Calculated properties

r2SCAN+rVV10 run on RbFe2Se3 in Cmcm finished: volume = 25.9 Å³ per atom
r2SCAN run on ErMgF5 in Immm finished: ΔH_f = -4.19 eV atom⁻¹
r2SCAN run on NaNi(SO4)F in C2/c finished: gravimetric energy density as a cathode for Na-ion batteries = 673 Wh/kg
r2SCAN+rVV10 run on ordered Rb0.5Na0.5MnP in P4mm finished: maximum on-site magnetic moment = 3.78 μ_B, magnetisation μ_0M = 0.00 T, energy of the lowest non-ferromagnetic order relative to the ferromagnetic state = -507 meV per magnetic atom